## La in place of Hf paired with a vacancy of O at the 180° domain wall on (110) in polar orthorhombic (Pca21) HfO2, with the tetragonal pattern reversed and the polar layers in register, charge +1, defect at (0, 0, 0) and (0.25, -0.25, 0.25) of the non-polar parent's cell, 3-fold O site, one defect per 73 Å² of wall
LDA on r²SCAN+rVV10 geometries results
remark: not checked against measurements; uncorrected for its images' field, which can attract the wall
size of its energy difference between the two domains: 0.000 eV

## 3-hexyne adsorbed on Ru(0001), with a quarter layer of O in hcp hollows (2×2), coverage 0.99 per nm², intact
r²SCAN+rVV10 results
deformation energy of the surface: 0.26 eV
deformation energy of the adsorbate: 3.08 eV
interaction energy of the deformed adsorbate and surface: -6.62 eV
nonlocal dispersion term of the adsorption energy: -0.80 eV

## interstitial H in amorphous In-Ga-Zn oxide (In:Ga:Zn = 1:2:1), mean over sites
HISS results
remark: a learned potential made the glass; not checked against measurements
lowest single-hop barrier (charge +1, the proton moves to another O): 0.87 eV

## one gallium atom on an unsupported, defect-free monolayer of GaS
r²SCAN+rVV10 results
remark: not checked against measurements
barrier to pass through the sheet from where it lands: 1.75 eV

## 4H-SiC(0001), with one OH on each top Si atom, C atom (in C8H25HfN4; bonded to 3 H and N; one of 8 alike) of reacted Hf(NMe2)4 (turned into C8H25HfN4 (with H from the slab, on O)), coverage 1.02 per nm²
PBEsol ΔSCF on r²SCAN+rVV10 geometries results
remark: its lab check passed, but had no case like this; an idealized termination; other products may be lower
core-level C 1s binding energy (from the vacuum level of the adsorbate-free surface, calibrated to one measured line): 290.45 eV
core-level C 1s binding-energy shift (relative to the substrate's own line): 2.59 eV

## interstitial O at the metastable form of the coincidence interface of Al-terminated θ-CuAl2(001) with Ta-terminated WC-type TaN(0001), one solute atom per 1.08 nm², matched at 3:15 surface cells, rotated by 15°, TaN strained by 0.1% and -3.7%
r2SCAN results
remark: not checked against measurements; an idealized interface, with no sites tried inside the TaN; the clean interface may be only metastable
segregation energy from an interstitial site in bulk CuAl2 (negative if bound) (most stable site): -0.58 eV

## clean (010) face of orthorhombic NiSi (Pnma, shortest axis b), C atom (bonded to 2 O, and to Si of the surface) of intact adsorbed CO2, at a coverage of 0.89/nm²
PBEsol ΔSCF on r²SCAN+rVV10 geometries results
remark: not checked against measurements; the thin slab distorts; the surface is metastable, as it has a lower form
core-level C 1s binding-energy shift (relative to C bonded to 2 O in gaseous CO2, after adding the adsorbate-free surface's work function): -6.07 eV

## bixbyite Dy2O3, Si atom occupying an O lattice site (Si_O), Δμ_Si = 0 eV, Δμ_O = 0 eV, relative to the elemental phases
r²SCAN with HSE06 band edges results
remark: the guest's 4f shell is frozen; not checked against measurements
formation energy with Fermi level at valence band top (charge +3): -1.50 eV
formation energy with Fermi level at valence band top (charge +1): 5.85 eV
formation energy with Fermi level at valence band top (charge 0): 9.22 eV
formation energy with Fermi level at valence band top (charge -1): 14.04 eV
formation energy with Fermi level at valence band top (charge -2): 18.83 eV

## La4C5Cl2 (C2/m), crystal structure from r²SCAN, cell edges b, c, a in order of increasing length
HSE06 results
mean Fermi velocity: 5.51 ×10⁵ m/s

## a Ga dangling bond (backed by three N) near the interface of Si3N4 on GaN(1-100), 0.7 Å into the GaN from interface 1, total charge 0, reaction: Ga• + H2 → Ga-H + H
HISS results
remark: one path at one site in one model; a doubtful saddle; no saddle lies above both ends; not checked against measurements
forward barrier: 1.07 eV

## hexagonal La2O3 (P-3m1), Sc on La's site, in its lowest form at each charge
r2SCAN results
remark: not checked against measurements
lowest principal value of the elastic dipole (positive if it expands the crystal) (charge 0): -7.6 eV
middle principal value of the elastic dipole (positive if it expands the crystal) (charge 0): -7.6 eV
highest principal value of the elastic dipole (positive if it expands the crystal) (charge 0): -2.1 eV

## ZrIr (Cmcm)
RPBE + Boltzmann transport results
remark: the same calculation in r2SCAN missed its lab check
electron mean free path at 295 K, as ρλ over the phonon-limited resistivity (along a): 12.2 nm
electron mean free path at 295 K, as ρλ over the phonon-limited resistivity (along b): 10.2 nm
electron mean free path at 295 K, as ρλ over the phonon-limited resistivity (along c): 13.1 nm
current-weighted electron mean free path at 295 K (along a): 12.9 nm
current-weighted electron mean free path at 295 K (along b): 11.9 nm
current-weighted electron mean free path at 295 K (along c): 14.3 nm

## anatase TiO2, complex formed by an O monovacancy and a Ti monovacancy (V_O–V_Ti), charge -1, spin 1/2, about Cs symmetry, nucleus: O with 2 Ti at 1.98 Å, with the most spin
PBEsol on HSE06 geometries results
remark: this charge is never the stable one
isotropic ¹⁷O hyperfine coupling a: -25.0 MHz
axial ¹⁷O hyperfine coupling b (A∥ = a + 2b): -104 MHz
quadrupole coupling eQVzz/h of ¹⁷O: -11.6 MHz
net spin on the atom (in its Voronoi cell): 0.725 electrons

## an isolated pair of neutral Sn and Au atoms, lowest electronic state found, relative to the separate atoms
scalar-relativistic CCSD(T) results
remark: not checked against measurements
interaction energy (1.5 Å apart): 35.70 eV
interaction energy (1.6 Å apart): 21.84 eV
interaction energy (1.8 Å apart): 6.918 eV
interaction energy (2 Å apart): 0.665 eV
interaction energy (2.2 Å apart): -1.795 eV
interaction energy (2.4 Å apart): -2.587 eV

## vacuum-separated HfO2 (110) slab containing 6 cation planes and constructed from the tetragonal structure (space group P42/nmc), indexed using lattice constants 3.6 × 3.6 × 5.2 Å, double-sided O adsorption as peroxo species, +2 O per face per lateral cell of 26 Å²
one-shot HSE06 on r²SCAN+rVV10 orbitals and geometries results
remark: not checked against measurements; the k-mesh can miss a band edge
ionisation energy (mean of both faces): 8.11 eV
electron affinity (mean of both faces): 3.08 eV
calculated band gap (counting any surface states): 5.01 eV

## amorphous In-Ga-Zn oxide (In:Ga:Zn = 5:1:6), H atom (neighbours Zn at 1.78 Å (which has 4 O), Zn at 1.80 Å (4 O), In at 2.09 Å (4 O); nearest O at 2.27 and 2.37 Å) with the most spin in its sphere at interstitial H (charge 0; as H on metal; nearest metals Zn at 1.8 Å, Zn at 1.8 Å, In at 2.1 Å, Zn at 2.9 Å and In at 3.5 Å)
LAK on r²SCAN geometries results
remark: a learned potential made the glass; the structure isn't a minimum in HSE06; this form is never the stable one in HSE06
isotropic ¹H hyperfine coupling: 511 MHz
principal ¹H hyperfine value (smallest in size): 509 MHz
principal ¹H hyperfine value (middle in size): 510 MHz
principal ¹H hyperfine value (largest in size): 514 MHz

## one W atom on free-standing monolayer 1H-WS2 with one W vacancy
RPBE on r²SCAN+rVV10 geometries results
remark: the same calculation in r2SCAN+rVV10 missed its lab check
binding energy (at its deepest site, against the free atom, positive if bound): 14.03 eV
energy relative to an adatom on the pristine sheet (at its deepest site): -13.22 eV

## C* on Ta(110), C coverage 1.6 atoms/nm², lowest-energy site
rev-vdW-DF2 results
largest displacement of a host atom: 0.39 Å
strain energy of the host lattice: 0.69 eV

## SiH2I2 on O-terminated TiN(111), with a full O layer occupying the next N layer's sites, non-dissociative adsorption, θ = 1.08 nm⁻²
r²SCAN+rVV10 results
remark: not checked against measurements; an idealized termination
adsorption energy (negative if bound): -0.46 eV

## HfF4(100), reaction Hf(NMe2)2* + 2 F* → Hf vacancy + HfF2(NMe2)2(g) at a top Hf atom (originally bonded to 6 F), 1.52 nm² cell
RPBE//r²SCAN+rVV10 results
remark: not checked against measurements; a state may be metastable
desorption energy of the etch product: 0.29 eV

## β-Si3N4 (P63/m), Os on Si's site, net spin 2 μB at charge -4 and 1 μB at charge -5, in a metastable form at charge -5
HSE06 results
remark: one charge is never the lowest (negative U); the spin is unsure; an unsure charge correction; such values missed their lab check
relaxation energy (charge -4, from the geometry of charge -5): 0.90 eV
Huang Rhys factor (charge -4, from the geometry of charge -5): 29
effective phonon energy (charge -4, along the -4/-5 configuration coordinate): 26 meV
relaxation energy (charge -5, from the geometry of charge -4): 1.14 eV
Huang Rhys factor (charge -5, from the geometry of charge -4): 34
effective phonon energy (charge -5, along the -4/-5 configuration coordinate): 29 meV

## bare W(110), inhibitor layer of trimethylamine (bound by NMe3 → C3H8N* + ½ H2), 1.48 nm² cell, 0.7 molecules per nm²
r²SCAN+rVV10 results
mean length of the N-W bonds to the surface: 2.23 Å
mean length of the C-W bonds to the surface: 2.45 Å
mean Bader charge of a molecule's largest adsorbed fragment: -0.48 e
change in the cell's dipole moment from the uninhibited surface (positive if its positive end points outward): 0.68 e Å

## Ge(100)-(2×1), with one OH and one H on each dimer, and every OH on the same side of the row, band of the bend of OH bonded to Ge (3 modes per cell) at the reacting site before the step O-H* + MoO2Cl2 → O-MoO2Cl* + HCl, 1.3 nm² cell
r²SCAN+rVV10 results
harmonic wavenumber of the band's lowest mode: 930 cm-1
harmonic wavenumber of the band's highest mode: 944 cm-1

## vacuum-separated Hf0.5Zr0.5O2 (110) slab containing 4 cation planes and constructed from the tetragonal structure (space group P42/nmc), indexed with a = 3.6 Å, b = 3.6 Å, c = 5.2 Å, alternating Hf/Zr planes, unpassivated, symmetry imposed
one-shot HSE06 on r²SCAN+rVV10 orbitals and geometries results
remark: not checked against measurements; keeps its phase only while its symmetry is held; the k-mesh can miss a band edge
ionisation energy (mean of both faces): 8.16 eV
electron affinity (mean of both faces): 3.42 eV
calculated band gap (counting any surface states): 4.74 eV